| Compound | System | Functional | Remark | Segregation energy at the preferred site with respect to the substitutional position in bulk Cu (negative = exothermic) [eV] |
|---|---|---|---|---|
| S at the Σ19 (331)[1-10] symmetric tilt grain boundary in fcc Cu | one solute atom per 1.11 nm² | r2SCAN | this method missed its lab check | -0.66 |